First-principles data

Q: What does r2SCAN give for substitutional Cl on the Si site at the NiSi2(111)/3C-SiC(111) coincidence interface (both sides Si-terminated) (one solute atom per 1.13 nm², matched at 9:13 surface cells, rotated by 13.9°, SiC strained by 2.9% and 2.9%) (remark: not checked against measurements; an idealized interface, with no sites tried inside the SiC; the conductor would break within itself first)?
A: The fracture-surface segregation energy of a substitutional solute relative to bulk NiSi2, solute on the NiSi2 side (negative if bound) is -3.10 eV.